Relaxed structures from a DFT study of C substituting for Si at the coincidence interface of Si-terminated CoSi2(111) with two sheets of graphene

They can include metastable forms and reference structures, such as a clean host or a free molecule. Learned potentials proposed many of the starting structures, and made any amorphous part.

A periodic cell (C84Co36Si72), relaxed in r2SCAN+rVV10 with the first 69 atoms held:
192
Lattice="5.6295 9.7506 0 -11.259 0 0 0 0 20.6422" pbc="T T T"
C -9.938 0.454 15.361
C -2.432 0.453 15.366
C -4.844 0.918 15.366
C -1.091 0.918 15.361
C -7.257 1.382 15.364
C -3.504 1.382 15.369
C -9.669 1.847 15.358
C -5.916 1.847 15.364
C -8.33 2.31 15.364
C -0.823 2.311 15.358
C -3.235 2.775 15.366
C 0.517 2.775 15.361
C -5.648 3.239 15.358
C -1.894 3.239 15.364
C -8.061 3.704 15.366
C -4.308 3.704 15.361
C -6.72 4.168 15.361
C 0.786 4.169 15.366
C -1.627 4.632 15.364
C 2.126 4.632 15.369
C -4.04 5.097 15.358
C -0.287 5.098 15.364
C -6.452 5.561 15.358
C -2.7 5.56 15.364
C -5.112 6.025 15.361
C 2.394 6.025 15.366
C -0.019 6.489 15.358
C 3.735 6.489 15.364
C -2.432 6.954 15.366
C 1.321 6.954 15.361
C -4.844 7.419 15.366
C -1.091 7.419 15.361
C -3.504 7.883 15.369
C 4.002 7.883 15.364
C -5.916 8.348 15.364
C 1.59 8.347 15.358
C -0.823 8.812 15.358
C 2.929 8.811 15.364
C -3.236 9.276 15.366
C 0.517 9.275 15.361
C -1.895 9.74 15.364
C 5.611 9.74 15.358
Si -9.134 0.296 18.769
Si -5.378 0.299 18.769
Si -1.629 0.3 18.769
Si -3.504 3.547 18.769
Si 0.252 3.55 18.769
Si -7.258 3.551 18.769
Si -5.378 6.8 18.769
Si -1.629 6.801 18.769
Si 2.125 6.797 18.769
Co -9.133 2.464 19.424
Co -5.382 2.466 19.424
Co -1.626 2.467 19.424
Co -7.255 5.717 19.424
Co -3.503 5.714 19.424
Co 0.248 5.716 19.424
Co -5.382 8.966 19.424
Co -1.626 8.968 19.424
Co 2.126 8.964 19.424
Si -7.257 1.382 20.189
Si -3.504 1.382 20.186
Si 0.249 1.382 20.189
Si -5.38 4.632 20.189
Si -1.627 4.632 20.189
Si 2.126 4.632 20.186
Si -3.504 7.883 20.186
Si 0.249 7.883 20.189
Si 4.002 7.883 20.189
Si -9.135 2.463 1.068
Si -5.382 2.464 1.068
Si -1.628 2.464 1.068
Si -7.258 5.714 1.068
Si -3.505 5.714 1.068
Si 0.248 5.714 1.068
Si -5.382 8.964 1.068
Si -1.628 8.964 1.068
Si 2.124 8.964 1.068
Co -7.258 1.381 1.845
Co -3.504 1.381 1.843
Co 0.249 1.381 1.845
Co -5.381 4.631 1.845
Co -1.628 4.631 1.845
Co 2.125 4.631 1.843
Co -3.504 7.881 1.843
Co 0.249 7.881 1.845
Co 4.001 7.881 1.845
Si -9.134 0.297 2.577
Si -5.381 0.298 2.577
Si -1.628 0.298 2.577
Si -7.258 3.548 2.577
Si -3.504 3.547 2.577
Si 0.249 3.548 2.577
Si -5.381 6.798 2.577
Si -1.628 6.798 2.577
Si 2.125 6.797 2.577
Si -7.27 1.369 4.146
Si -3.517 1.369 4.145
Si 0.236 1.369 4.146
Si -5.394 4.619 4.146
Si -1.641 4.619 4.146
Si 2.112 4.619 4.145
Si -3.517 7.869 4.145
Si 0.236 7.869 4.146
Si 3.989 7.869 4.146
Co -9.147 0.285 4.879
Co -5.394 0.285 4.879
Co -1.641 0.286 4.879
Co -7.27 3.536 4.879
Co -3.518 3.535 4.879
Co 0.236 3.535 4.879
Co -5.394 6.786 4.879
Co -1.641 6.786 4.879
Co 2.112 6.785 4.879
Si -9.146 2.453 5.651
Si -5.393 2.452 5.652
Si -1.64 2.453 5.652
Si -7.27 5.703 5.652
Si -3.516 5.703 5.651
Si 0.236 5.703 5.652
Si -5.393 8.953 5.652
Si -1.64 8.953 5.652
Si 2.113 8.953 5.651
Si -9.147 0.284 7.181
Si -5.394 0.284 7.18
Si -1.64 0.284 7.18
Si -7.27 3.535 7.18
Si -3.518 3.534 7.181
Si 0.235 3.534 7.18
Si -5.394 6.784 7.18
Si -1.64 6.785 7.18
Si 2.112 6.785 7.181
Co -5.395 2.45 7.936
Co -1.641 2.45 7.936
Co -9.147 2.451 7.934
Co -7.271 5.7 7.936
Co -3.518 5.7 7.934
Co 0.235 5.7 7.936
Co -1.642 8.95 7.936
Co -5.394 8.95 7.936
Co 2.112 8.951 7.934
Si -7.272 1.367 8.583
Si -3.519 1.367 8.585
Si 0.236 1.367 8.591
Si -5.394 4.617 8.591
Si -1.643 4.617 8.583
Si 2.111 4.617 8.585
Si -3.519 7.867 8.585
Si 0.235 7.867 8.591
Si 3.987 7.867 8.583
C -7.401 0.046 12
C -3.649 0.046 12.002
C -9.814 0.511 11.996
C -6.061 0.511 11.998
C -8.474 0.975 11.998
C -0.969 0.976 11.998
C -3.38 1.44 12.004
C 0.372 1.44 11.992
C -5.793 1.905 11.999
C -2.04 1.904 12.004
C -8.206 2.368 12
C -4.453 2.369 12.001
C -6.866 2.833 11.998
C 0.641 2.833 11.997
C -9.278 3.297 12.002
C -1.772 3.296 12
C -4.184 3.761 11.996
C -0.432 3.761 11.998
C -6.598 4.226 11.998
C -2.845 4.225 11.998
C -5.257 4.69 11.992
C 2.249 4.69 12.004
C -7.669 5.154 12.004
C -0.164 5.155 11.999
C -2.577 5.618 12
C 1.176 5.619 12.001
C -4.989 6.084 11.997
C -1.236 6.083 11.998
C -7.401 6.547 12
C -3.649 6.547 12.002
C -6.061 7.012 11.998
C 1.445 7.011 11.996
C -0.969 7.476 11.998
C 2.785 7.475 11.998
C -3.38 7.94 12.004
C 0.372 7.94 11.992
C -5.793 8.405 11.999
C -2.04 8.405 12.004
C -4.453 8.869 12.001
C 3.053 8.869 12
C 0.641 9.334 11.997
C 4.393 9.333 11.998

A periodic cell (C85Co36Si71), relaxed in r2SCAN+rVV10 with the first 69 atoms held:
192
Lattice="5.6295 9.7506 0 -11.259 0 0 0 0 20.6422" pbc="T T T"
C -9.938 0.454 15.361
C -2.432 0.453 15.366
C -4.844 0.918 15.366
C -1.091 0.918 15.361
C -7.257 1.382 15.364
C -3.504 1.382 15.369
C -9.669 1.847 15.358
C -5.916 1.847 15.364
C -8.33 2.31 15.364
C -0.823 2.311 15.358
C -3.235 2.775 15.366
C 0.517 2.775 15.361
C -5.648 3.239 15.358
C -1.894 3.239 15.364
C -8.061 3.704 15.366
C -4.308 3.704 15.361
C -6.72 4.168 15.361
C 0.786 4.169 15.366
C -1.627 4.632 15.364
C 2.126 4.632 15.369
C -4.04 5.097 15.358
C -0.287 5.098 15.364
C -6.452 5.561 15.358
C -2.7 5.56 15.364
C -5.112 6.025 15.361
C 2.394 6.025 15.366
C -0.019 6.489 15.358
C 3.735 6.489 15.364
C -2.432 6.954 15.366
C 1.321 6.954 15.361
C -4.844 7.419 15.366
C -1.091 7.419 15.361
C -3.504 7.883 15.369
C 4.002 7.883 15.364
C -5.916 8.348 15.364
C 1.59 8.347 15.358
C -0.823 8.812 15.358
C 2.929 8.811 15.364
C -3.236 9.276 15.366
C 0.517 9.275 15.361
C -1.895 9.74 15.364
C 5.611 9.74 15.358
Si -9.134 0.296 18.769
Si -5.378 0.299 18.769
Si -1.629 0.3 18.769
Si -3.504 3.547 18.769
Si 0.252 3.55 18.769
Si -7.258 3.551 18.769
Si -5.378 6.8 18.769
Si -1.629 6.801 18.769
Si 2.125 6.797 18.769
Co -9.133 2.464 19.424
Co -5.382 2.466 19.424
Co -1.626 2.467 19.424
Co -7.255 5.717 19.424
Co -3.503 5.714 19.424
Co 0.248 5.716 19.424
Co -5.382 8.966 19.424
Co -1.626 8.968 19.424
Co 2.126 8.964 19.424
Si -7.257 1.382 20.189
Si -3.504 1.382 20.186
Si 0.249 1.382 20.189
Si -5.38 4.632 20.189
Si -1.627 4.632 20.189
Si 2.126 4.632 20.186
Si -3.504 7.883 20.186
Si 0.249 7.883 20.189
Si 4.002 7.883 20.189
Si -9.141 2.464 1.063
Si -5.372 2.464 1.063
Si -1.627 2.49 1.055
Si -7.257 5.666 1.081
Si -3.504 5.715 1.063
Si 0.25 5.717 1.062
Si -5.383 8.973 1.06
Si -1.627 8.974 1.062
Si 2.127 8.974 1.059
Co -7.257 1.386 1.844
Co -3.514 7.89 1.838
Co 0.261 7.89 1.84
Co 4.001 7.853 1.822
Co -3.492 1.398 1.855
Co 0.238 1.398 1.856
Co -5.343 4.597 1.909
Co 2.086 4.597 1.908
Co -1.627 4.657 1.852
Si -1.627 0.262 2.508
Si -9.137 0.306 2.568
Si -5.377 0.307 2.567
Si -7.258 3.541 2.581
Si -5.381 6.793 2.572
Si -1.627 6.846 2.56
Si 2.126 6.792 2.571
Si -3.456 3.534 2.668
Si 0.198 3.532 2.668
Si -7.266 1.4 4.142
Si -3.453 1.364 4.133
Si 0.183 1.362 4.134
Si -1.633 4.816 4.07
Si 3.995 7.778 4.128
Si -3.515 7.925 4.138
Si 0.245 7.926 4.138
Si -5.286 4.576 4.197
Si 2.018 4.576 4.198
Co -1.636 0.192 4.786
Co -9.165 0.358 4.867
Co -5.366 0.359 4.866
Co -7.264 3.561 4.897
Co -5.344 6.737 4.878
Co 2.075 6.736 4.878
Co -1.635 6.881 4.882
Co -3.057 3.398 5.092
Co -0.211 3.396 5.093
C -1.635 2.028 5.325
Si -5.376 8.928 5.6
Si 2.104 8.928 5.6
Si -9.2 2.493 5.656
Si -5.328 2.494 5.656
Si -7.264 5.73 5.661
Si -3.468 5.734 5.677
Si 0.199 5.733 5.676
Si -1.636 9.04 5.653
Si -1.636 0.317 7.05
Si -9.134 0.379 7.169
Si -5.395 0.381 7.168
Co -1.636 2.591 7.158
Si -7.265 3.615 7.205
Si -5.379 6.872 7.179
Si -1.635 6.91 7.188
Si 2.109 6.873 7.179
Si -3.576 3.703 7.293
Si 0.305 3.703 7.293
Co -9.159 2.564 7.935
Co -5.372 2.565 7.934
Co -7.265 5.805 7.94
Co -5.414 9.061 7.886
Co -1.634 9.065 7.944
Co 2.14 9.061 7.885
Co -3.515 5.818 7.971
Co 0.245 5.818 7.969
Si -3.437 1.476 8.382
Si 0.167 1.476 8.382
Si -1.635 4.723 8.498
Si -7.266 1.473 8.599
Si -5.422 4.737 8.619
Si 2.151 4.737 8.615
Si -3.53 7.999 8.586
Si 0.258 7.996 8.588
Si 3.993 7.961 8.554
C -6.171 0.428 11.985
C -2.418 0.428 11.964
C -8.585 0.893 11.984
C -4.831 0.893 11.976
C -7.244 1.357 11.983
C 0.263 1.357 11.971
C -9.656 1.822 11.98
C -2.15 1.822 11.954
C -4.564 2.286 11.975
C -0.809 2.286 11.956
C -6.975 2.751 11.989
C -3.223 2.75 11.961
C -9.388 3.214 11.982
C -5.635 3.214 11.989
C -8.047 3.679 11.99
C -0.541 3.679 11.961
C -2.955 4.144 11.969
C 0.799 4.143 11.976
C -5.367 4.608 11.991
C -1.614 4.608 11.966
C -7.779 5.073 11.994
C -4.026 5.072 11.986
C -6.44 5.537 11.995
C 1.066 5.536 11.986
C -1.345 6.002 11.982
C 2.407 6.001 11.989
C -3.758 6.465 11.988
C -0.006 6.464 11.99
C -6.171 6.928 11.986
C -2.418 6.929 11.988
C -4.831 7.393 11.986
C 2.675 7.394 11.982
C 0.262 7.858 11.992
C 4.016 7.858 11.976
C -2.15 8.323 11.992
C 1.603 8.322 11.986
C -4.563 8.786 11.985
C -0.81 8.787 11.993
C -3.223 9.251 11.987
C 4.284 9.252 11.971
C -5.635 9.715 11.978
C 1.871 9.715 11.975

A periodic cell (C85Co36Si71), relaxed in r2SCAN+rVV10 with the first 69 atoms held:
192
Lattice="5.6295 9.7506 0 -11.259 0 0 0 0 20.6422" pbc="T T T"
C -9.938 0.454 15.361
C -2.432 0.453 15.366
C -4.844 0.918 15.366
C -1.091 0.918 15.361
C -7.257 1.382 15.364
C -3.504 1.382 15.369
C -9.669 1.847 15.358
C -5.916 1.847 15.364
C -8.33 2.31 15.364
C -0.823 2.311 15.358
C -3.235 2.775 15.366
C 0.517 2.775 15.361
C -5.648 3.239 15.358
C -1.894 3.239 15.364
C -8.061 3.704 15.366
C -4.308 3.704 15.361
C -6.72 4.168 15.361
C 0.786 4.169 15.366
C -1.627 4.632 15.364
C 2.126 4.632 15.369
C -4.04 5.097 15.358
C -0.287 5.098 15.364
C -6.452 5.561 15.358
C -2.7 5.56 15.364
C -5.112 6.025 15.361
C 2.394 6.025 15.366
C -0.019 6.489 15.358
C 3.735 6.489 15.364
C -2.432 6.954 15.366
C 1.321 6.954 15.361
C -4.844 7.419 15.366
C -1.091 7.419 15.361
C -3.504 7.883 15.369
C 4.002 7.883 15.364
C -5.916 8.348 15.364
C 1.59 8.347 15.358
C -0.823 8.812 15.358
C 2.929 8.811 15.364
C -3.236 9.276 15.366
C 0.517 9.275 15.361
C -1.895 9.74 15.364
C 5.611 9.74 15.358
Si -9.134 0.296 18.769
Si -5.378 0.299 18.769
Si -1.629 0.3 18.769
Si -3.504 3.547 18.769
Si 0.252 3.55 18.769
Si -7.258 3.551 18.769
Si -5.378 6.8 18.769
Si -1.629 6.801 18.769
Si 2.125 6.797 18.769
Co -9.133 2.464 19.424
Co -5.382 2.466 19.424
Co -1.626 2.467 19.424
Co -7.255 5.717 19.424
Co -3.503 5.714 19.424
Co 0.248 5.716 19.424
Co -5.382 8.966 19.424
Co -1.626 8.968 19.424
Co 2.126 8.964 19.424
Si -7.257 1.382 20.189
Si -3.504 1.382 20.186
Si 0.249 1.382 20.189
Si -5.38 4.632 20.189
Si -1.627 4.632 20.189
Si 2.126 4.632 20.186
Si -3.504 7.883 20.186
Si 0.249 7.883 20.189
Si 4.002 7.883 20.189
Si -9.134 2.463 1.068
Si -5.378 2.461 1.07
Si -1.634 2.461 1.072
Si -7.257 5.715 1.069
Si -3.507 5.709 1.068
Si 0.247 5.716 1.068
Si -5.387 8.965 1.069
Si -1.627 8.966 1.067
Si 2.124 8.969 1.071
Co -7.254 1.38 1.848
Co 0.245 1.38 1.847
Co -5.381 4.628 1.846
Co -1.63 4.628 1.847
Co 2.125 4.631 1.843
Co -3.509 7.879 1.835
Co 0.249 7.884 1.847
Co 3.999 7.882 1.846
Co -3.506 1.38 1.86
Si -9.135 0.295 2.568
Si -5.382 0.297 2.602
Si -1.63 0.297 2.598
Si -7.258 3.548 2.579
Si -3.506 3.546 2.599
Si 0.249 3.547 2.577
Si -5.384 6.796 2.582
Si -1.63 6.798 2.567
Si 2.124 6.797 2.579
Si -7.261 1.371 4.147
Si 0.237 1.376 4.145
Si -5.393 4.623 4.146
Si -1.636 4.62 4.145
Si 2.115 4.623 4.142
Si -3.513 7.875 4.131
Si 0.24 7.88 4.147
Si 3.991 7.87 4.146
Si -3.513 1.374 4.17
Co -9.146 0.289 4.866
Co -5.402 0.283 4.92
Co -1.622 0.279 4.912
Co -7.266 3.532 4.885
Co 0.236 3.538 4.882
Co -3.514 3.558 4.913
Co -5.389 6.79 4.888
Co -1.64 6.788 4.865
Co 2.109 6.794 4.884
Si -9.146 2.461 5.648
Si -7.281 5.698 5.631
Si 0.242 5.702 5.647
Si -5.389 2.457 5.666
Si -1.64 2.454 5.664
Si -3.507 5.722 5.666
Si -1.652 8.948 5.664
Si -5.373 8.955 5.666
Si 2.117 8.957 5.665
Si -9.114 0.342 7.132
Si -5.426 6.769 7.139
Si -1.576 6.787 7.13
Si -5.433 0.266 7.228
Si -1.578 0.264 7.218
Si -7.265 3.546 7.19
Si 0.246 3.543 7.181
Si -3.503 3.602 7.218
Si 2.124 6.787 7.189
Co -9.146 2.46 7.939
Co -5.376 2.467 7.946
Co -1.634 2.456 7.941
Co -7.252 5.714 7.915
Co 0.242 5.701 7.939
Co 2.132 8.962 7.943
Co -3.482 5.911 8.003
Co -5.198 8.881 8.002
Co -1.713 8.911 7.954
C -4.01 7.587 8.333
Si -7.248 1.389 8.595
Si -3.5 1.38 8.558
Si 0.228 1.368 8.584
Si -5.368 4.638 8.595
Si -1.647 4.614 8.589
Si 2.137 4.635 8.598
Si 0.263 7.881 8.588
Si 4.016 7.884 8.6
C -6.221 0.429 11.985
C -2.469 0.43 11.995
C -8.635 0.894 11.977
C -4.881 0.893 11.994
C -7.294 1.358 11.982
C 0.212 1.358 11.993
C -9.706 1.822 11.992
C -2.2 1.823 11.997
C -4.614 2.287 11.998
C -0.861 2.287 11.999
C -7.026 2.752 11.996
C -3.273 2.751 11.995
C -5.686 3.215 12.002
C 1.821 3.215 11.999
C -8.098 3.68 12
C -0.592 3.679 11.995
C -3.006 4.144 11.987
C 0.748 4.143 11.998
C -5.418 4.608 11.997
C -1.665 4.608 11.983
C -7.83 5.073 12.001
C -4.077 5.073 11.985
C -6.49 5.537 11.997
C 1.016 5.537 11.998
C -1.396 6.002 11.978
C 2.356 6.001 11.998
C -3.809 6.466 11.967
C -0.057 6.465 11.991
C -6.221 6.929 11.983
C -2.469 6.93 11.962
C -4.881 7.394 11.967
C 2.624 7.394 11.995
C 0.212 7.858 11.99
C 3.965 7.858 11.984
C -2.201 8.323 11.96
C 1.553 8.323 11.997
C -4.614 8.787 11.965
C -0.861 8.787 11.978
C -3.274 9.251 11.961
C 4.233 9.252 11.987
C 1.821 9.715 11.996
C 5.573 9.715 11.983

A slab (C85Co36Si71), relaxed in r2SCAN+rVV10 with the first 69 atoms held:
192
Lattice="5.6295 9.7506 0 -11.259 0 0 0 0 30.24" pbc="T T F"
C -9.938 0.454 9.83
C -2.432 0.453 9.834
C -4.844 0.918 9.834
C -1.091 0.918 9.83
C -7.257 1.382 9.833
C -3.504 1.382 9.837
C -9.669 1.847 9.827
C -5.916 1.847 9.832
C -8.33 2.31 9.832
C -0.823 2.311 9.827
C -3.235 2.775 9.834
C 0.517 2.775 9.83
C -5.648 3.239 9.827
C -1.894 3.239 9.832
C -8.061 3.704 9.834
C -4.308 3.704 9.83
C -6.72 4.168 9.83
C 0.786 4.169 9.834
C -1.627 4.632 9.833
C 2.126 4.632 9.837
C -4.04 5.097 9.827
C -0.287 5.098 9.832
C -6.452 5.561 9.827
C -2.7 5.56 9.832
C -5.112 6.025 9.83
C 2.394 6.025 9.834
C -0.019 6.489 9.827
C 3.735 6.489 9.832
C -2.432 6.954 9.834
C 1.321 6.954 9.83
C -4.844 7.419 9.834
C -1.091 7.419 9.83
C -3.504 7.883 9.837
C 4.002 7.883 9.833
C -5.916 8.348 9.832
C 1.59 8.347 9.827
C -0.823 8.812 9.827
C 2.929 8.811 9.832
C -3.236 9.276 9.834
C 0.517 9.275 9.83
C -1.895 9.74 9.832
C 5.611 9.74 9.827
Si -9.134 0.296 13.237
Si -5.378 0.299 13.237
Si -1.629 0.3 13.237
Si -3.504 3.547 13.237
Si 0.252 3.55 13.237
Si -7.258 3.551 13.237
Si -5.378 6.8 13.237
Si -1.629 6.801 13.237
Si 2.125 6.797 13.237
Co -9.133 2.464 13.892
Co -5.382 2.466 13.892
Co -1.626 2.467 13.892
Co -7.255 5.717 13.892
Co -3.503 5.714 13.892
Co 0.248 5.716 13.892
Co -5.382 8.966 13.892
Co -1.626 8.968 13.892
Co 2.126 8.964 13.892
Si -7.257 1.382 14.658
Si -3.504 1.382 14.655
Si 0.249 1.382 14.657
Si -5.38 4.632 14.657
Si -1.627 4.632 14.658
Si 2.126 4.632 14.655
Si -3.504 7.883 14.655
Si 0.249 7.883 14.657
Si 4.002 7.883 14.658
C -6.144 0.421 6.459
C -2.391 0.421 6.459
C -8.556 0.885 6.46
C -4.803 0.885 6.459
C -7.216 1.349 6.46
C 0.29 1.349 6.459
C -9.629 1.814 6.459
C -2.123 1.814 6.459
C -4.535 2.278 6.459
C -0.782 2.278 6.459
C -6.948 2.742 6.459
C -3.195 2.742 6.459
C -9.361 3.207 6.459
C -5.608 3.207 6.459
C -8.02 3.671 6.459
C -0.514 3.671 6.459
C -2.927 4.135 6.459
C 0.826 4.135 6.459
C -5.34 4.6 6.459
C -1.587 4.599 6.459
C -7.752 5.064 6.459
C -3.999 5.064 6.459
C -6.412 5.528 6.459
C 1.094 5.528 6.459
C -1.318 5.992 6.459
C 2.435 5.992 6.459
C -3.731 6.457 6.459
C 0.022 6.457 6.459
C -6.144 6.921 6.459
C -2.391 6.921 6.46
C -4.803 7.385 6.46
C 2.703 7.385 6.459
C 0.29 7.85 6.459
C 4.043 7.85 6.459
C -2.123 8.314 6.459
C 1.63 8.314 6.459
C -4.535 8.778 6.46
C -0.782 8.778 6.459
C -3.195 9.243 6.46
C 4.311 9.243 6.459
C -5.608 9.707 6.459
C 1.899 9.707 6.459
Si -9.136 2.463 16.176
Si -5.379 2.459 16.177
Si -1.631 2.463 16.177
Si -7.261 5.72 16.177
Si -3.503 5.715 16.176
Si 0.245 5.723 16.18
Si -5.385 8.963 16.178
Si -1.623 8.957 16.18
Si 2.124 8.964 16.181
Co -5.379 4.632 16.943
Co 2.118 4.637 16.949
Co -7.256 1.372 16.951
Co -3.505 1.38 16.96
Co 0.246 1.38 16.955
Co -1.63 4.631 16.953
Co -3.506 7.879 16.951
Co 0.256 7.886 16.972
Co 4 7.882 16.962
Si -7.259 3.547 17.647
Si -9.136 0.294 17.683
Si -5.379 0.3 17.719
Si -1.629 0.297 17.694
Si -3.506 3.549 17.691
Si 0.244 3.548 17.683
Si -5.38 6.795 17.691
Si -1.626 6.8 17.687
Si 2.128 6.798 17.719
Si -7.273 1.345 19.243
Si 0.226 1.363 19.249
Si -5.405 4.613 19.233
Si -1.646 4.628 19.249
Si 2.091 4.628 19.241
Si -3.513 7.86 19.248
Si -3.508 1.382 19.26
Si 0.273 7.89 19.279
Si 4.004 7.871 19.261
Co -7.301 3.517 19.932
Co -9.15 0.266 19.989
Co -5.379 0.326 20.044
Co -1.643 0.284 20.007
Co 0.217 3.543 19.988
Co -3.529 3.551 20.001
Co -5.387 6.768 20.001
Co -1.617 6.8 19.986
Co 2.155 6.777 20.044
Si -9.196 2.424 20.712
Si -3.483 5.723 20.74
Si -5.406 2.497 20.768
Si -1.651 2.454 20.758
Si -7.237 5.669 20.769
Si 0.247 5.709 20.762
Si -5.397 8.942 20.759
Si -1.629 8.96 20.763
Si 2.117 8.955 20.782
Si -7.437 3.437 22.132
Si -9.163 0.263 22.294
Si -1.633 0.289 22.31
Si -5.382 0.39 22.338
Si 0.21 3.532 22.294
Si -3.523 3.583 22.279
Si 2.209 6.743 22.338
Si -5.357 6.758 22.278
Si -1.609 6.804 22.291
Co -9.193 2.424 23.02
Co -1.686 2.466 23.041
Co -3.529 5.696 23.044
Co 0.289 5.712 23.043
Co -5.403 8.905 23.042
Co -1.605 8.993 23.044
Co -5.514 2.879 23.096
Co -6.957 5.38 23.095
Co 2.125 8.958 23.065
C -5.115 4.77 23.258
Si 0.199 1.349 23.707
Si -7.276 1.382 23.682
Si -3.593 1.439 23.71
Si 2.122 4.607 23.681
Si -1.604 4.663 23.692
Si 4.012 7.768 23.711
Si -3.459 7.879 23.693
Si 0.237 7.869 23.655

A slab (C85Co36Si71), relaxed in r2SCAN+rVV10 with the first 69 atoms held:
192
Lattice="5.6295 9.7506 0 -11.259 0 0 0 0 30.24" pbc="T T F"
C -9.938 0.454 9.83
C -2.432 0.453 9.834
C -4.844 0.918 9.834
C -1.091 0.918 9.83
C -7.257 1.382 9.833
C -3.504 1.382 9.837
C -9.669 1.847 9.827
C -5.916 1.847 9.832
C -8.33 2.31 9.832
C -0.823 2.311 9.827
C -3.235 2.775 9.834
C 0.517 2.775 9.83
C -5.648 3.239 9.827
C -1.894 3.239 9.832
C -8.061 3.704 9.834
C -4.308 3.704 9.83
C -6.72 4.168 9.83
C 0.786 4.169 9.834
C -1.627 4.632 9.833
C 2.126 4.632 9.837
C -4.04 5.097 9.827
C -0.287 5.098 9.832
C -6.452 5.561 9.827
C -2.7 5.56 9.832
C -5.112 6.025 9.83
C 2.394 6.025 9.834
C -0.019 6.489 9.827
C 3.735 6.489 9.832
C -2.432 6.954 9.834
C 1.321 6.954 9.83
C -4.844 7.419 9.834
C -1.091 7.419 9.83
C -3.504 7.883 9.837
C 4.002 7.883 9.833
C -5.916 8.348 9.832
C 1.59 8.347 9.827
C -0.823 8.812 9.827
C 2.929 8.811 9.832
C -3.236 9.276 9.834
C 0.517 9.275 9.83
C -1.895 9.74 9.832
C 5.611 9.74 9.827
Si -9.134 0.296 13.237
Si -5.378 0.299 13.237
Si -1.629 0.3 13.237
Si -3.504 3.547 13.237
Si 0.252 3.55 13.237
Si -7.258 3.551 13.237
Si -5.378 6.8 13.237
Si -1.629 6.801 13.237
Si 2.125 6.797 13.237
Co -9.133 2.464 13.892
Co -5.382 2.466 13.892
Co -1.626 2.467 13.892
Co -7.255 5.717 13.892
Co -3.503 5.714 13.892
Co 0.248 5.716 13.892
Co -5.382 8.966 13.892
Co -1.626 8.968 13.892
Co 2.126 8.964 13.892
Si -7.257 1.382 14.658
Si -3.504 1.382 14.655
Si 0.249 1.382 14.657
Si -5.38 4.632 14.657
Si -1.627 4.632 14.658
Si 2.126 4.632 14.655
Si -3.504 7.883 14.655
Si 0.249 7.883 14.657
Si 4.002 7.883 14.658
C -3.847 0.025 6.459
C -0.094 0.025 6.459
C -6.259 0.489 6.459
C -2.507 0.489 6.459
C -8.672 0.953 6.459
C -4.919 0.953 6.459
C -7.332 1.418 6.459
C 0.174 1.418 6.459
C -9.744 1.882 6.459
C -2.238 1.882 6.459
C -4.651 2.346 6.459
C -0.898 2.346 6.459
C -7.064 2.811 6.459
C -3.311 2.811 6.459
C -5.723 3.275 6.459
C 1.783 3.275 6.459
C -8.136 3.739 6.459
C -0.63 3.739 6.459
C -3.042 4.204 6.459
C 0.71 4.203 6.459
C -5.455 4.668 6.459
C -1.702 4.668 6.459
C -7.868 5.132 6.459
C -4.115 5.132 6.459
C -6.528 5.597 6.459
C 0.979 5.596 6.459
C -1.434 6.061 6.459
C 2.319 6.061 6.459
C -3.847 6.525 6.459
C -0.094 6.525 6.459
C -6.259 6.99 6.459
C -2.506 6.989 6.459
C -4.919 7.454 6.459
C 2.587 7.454 6.459
C 0.174 7.918 6.459
C 3.927 7.918 6.459
C -2.238 8.382 6.459
C 1.515 8.382 6.459
C -4.651 8.847 6.459
C -0.898 8.847 6.459
C -3.311 9.311 6.459
C 4.195 9.311 6.459
Si -9.135 2.462 16.179
Si -5.378 2.461 16.18
Si -1.634 2.462 16.18
Si -7.257 5.714 16.177
Si -3.505 5.712 16.176
Si 0.246 5.714 16.177
Si -5.385 8.969 16.177
Si -1.626 8.97 16.177
Si 2.124 8.971 16.18
Co -3.505 7.886 16.943
Co -7.255 1.382 16.954
Co -3.505 1.381 16.967
Co 0.245 1.382 16.954
Co -5.379 4.628 16.955
Co -1.63 4.628 16.957
Co 2.125 4.631 16.952
Co 0.249 7.883 16.954
Co 3.999 7.883 16.955
Si -9.134 0.3 17.688
Si -5.382 0.297 17.704
Si -1.629 0.297 17.704
Si -7.258 3.548 17.688
Si -3.505 3.546 17.708
Si 0.249 3.547 17.688
Si -5.38 6.798 17.672
Si -1.63 6.798 17.674
Si 2.124 6.796 17.684
Si 2.116 4.621 19.249
Si -3.512 7.871 19.237
Si 0.244 7.872 19.25
Si -7.267 1.374 19.252
Si -3.513 1.369 19.276
Si 0.241 1.374 19.252
Si -5.385 4.615 19.254
Si -1.641 4.616 19.255
Si 3.989 7.872 19.251
Co -9.142 0.287 19.991
Co -5.405 0.28 20.015
Co -1.621 0.279 20.016
Co -7.26 3.54 19.993
Co -3.513 3.547 20.026
Co 0.233 3.539 19.994
Co -5.391 6.789 19.967
Co -1.635 6.79 19.969
Co 2.116 6.791 19.988
Si -9.142 2.469 20.739
Si -5.39 2.451 20.773
Si -1.636 2.451 20.774
Si -7.272 5.704 20.753
Si -3.513 5.72 20.764
Si 0.245 5.704 20.754
Si -5.379 8.941 20.765
Si -1.646 8.941 20.765
Si 2.116 8.958 20.768
Si -9.143 0.33 22.241
Si -5.423 6.731 22.231
Si -1.602 6.732 22.233
Si -5.439 0.246 22.321
Si -1.586 0.246 22.322
Si -7.272 3.53 22.298
Si 0.246 3.53 22.298
Si -3.512 3.583 22.333
Si 2.118 6.778 22.287
Co -9.143 2.435 23.023
Co -5.392 2.434 23.05
Co -7.271 5.702 23.046
Co 0.246 5.702 23.045
Co 2.116 8.948 23.045
Co -1.634 2.433 23.051
Co -3.514 5.79 23.051
Co -5.228 8.819 23.094
Co -1.797 8.822 23.095
C -3.512 8.432 23.413
Si -7.268 1.339 23.705
Si 0.241 1.339 23.706
Si -3.514 1.351 23.667
Si -5.395 4.593 23.699
Si -1.633 4.594 23.7
Si 2.116 4.595 23.714
Si 0.241 7.882 23.691
Si 3.99 7.882 23.692
